[DFT-r2SCAN] rock-salt CrN, (001) surface, film 6.1 angstroms in thickness (remark: not the ground state): magnetization M = 1.49 μB/atom
[DFT-HSE06] RuCu₃Ni₅ (space group #44) (remark: doubtful: the cell isn't fully relaxed): magnetization M = 0.71 μB/atom
[DFT-PBEsol] Co₃Pt₂Ni₄ (space group #12): magnetization M = 0.97 μB/atom
[DFT-r2SCAN] Pt₃PdNi₄ (space group #99), (110) surface, film 9.5 angstroms in thickness: magnetization M = 0.63 μB/atom
[DFT-PBEsol] HfMn₂P₂ (space group #139), (100) surface, film 5.7 angstroms in thickness: magnetization M = 0.38 μB/atom
[DFT-PBEsol] TiHf₂NbO₈ (space group #65), (010) surface, film 10.2 angstroms in thickness: magnetization M = 0.04 μB/atom
[DFT-PBEsol] Rh2CoCu2Al5 (space group Amm2), (010) surface, 4.2 Å film: magnetization M = 0.00 μB/atom
[DFT-PBEsol] CoS₂ (space group #205), (001) surface, film 5.4 angstroms in thickness: magnetization M = 0.33 μB/atom
[DFT-r2SCAN] RuRhCr2P4 (space group Pm) (remark: not the ground state; doubtful: it relaxed to a cell whose proportions differ from the given one's by over 8%): magnetization M = 0.56 μB/atom
[DFT-HSE06] RhNi₃ (space group #221), (111) surface, film 6.2 angstroms in thickness (remark: doubtful): magnetization M = 1.03 μB/atom
[HISS] NaCl-type DySe: magnetization M = 2.02 μB/atom
[DFT-HSE06] RuFe2Al3 (space group P4/mmm), (110) surface, 8.2 Å film: magnetization M = 0.91 μB/atom